r2SCAN meta-GGA run on ZnO [P63mc], wurtzite structure, under a constant hydrostatic pressure of 8 GPa, in tension along [2-1-10], other stresses relaxed, stress and strain counted from the hydrostatic state finished: separation of the zinc–oxygen neighbours most extended by the load at 12.5% applied tensile strain = 1.974 Å, separation of the zinc–oxygen neighbours most extended by the load at 13.1% applied tensile strain = 1.975 Å, separation of the zinc–oxygen neighbours most extended by the load at 13.8% applied tensile strain = 1.978 Å, separation of the zinc–oxygen neighbours most extended by the load at 15% applied tensile strain = 1.983 Å, separation of the zinc–oxygen neighbours most extended by the load at 17.5% applied tensile strain = 1.997 Å